r²SCAN with semicore states run on low-density a-InGaZnO4 (ρ = 5.24 g/cm³), O atom (bonded to 2 In, 1 Ga and 1 Zn at 1.93 to 2.39 Å), defect-free quenched configuration #7 (remark: such values missed their lab check; a learned potential made the glass) finished: ¹⁷O quadrupolar coupling constant C_Q = 2.36 MHz